First-principles data

compound & symmetry & case & functional & theoretical E_gap [eV] & measured \\
\hline
rhombohedral Cs6BiSbTe6 & R3m & - & TASK & 2.02 & - \\
AlBAs2 & R3m & (11-20) surface, 3.7 Å film & DFT (PBEsol) & 1.02 & - \\
MoPt3Pd3 & - & slab model of the (0001) surface, about 9 Å thick (on the ordered crystal's own axes), with Au for the outermost Pd & hybrid DFT (HSE06) & 0.00 & - \\
tetragonal Zr4ZnGa & P4/mcc & - & hybrid DFT (HSE06) & 0.00 & - \\
orthorhombic Fe3Al2(100) slab & Fdd2 & 8.6 Å film & HISS & 0.00 & - \\
orthorhombic Ag2GeTe3(110) slab & Cmc2_1 & 19.8 Å film & HISS & 1.28 & bulk Ag2GeTe3 (phase not stated): band gap = 0.25 eV (electrical) \\
monoclinic Sb2AsS2 & C2/m & - & HSE06+D3 & 0.62 & - \\
Tl2HSBr & - & (100) film, about 12 Å thick (on the ordered crystal's own axes), with Cs for the outermost Tl & hybrid DFT (HSE06) & 2.75 & - \\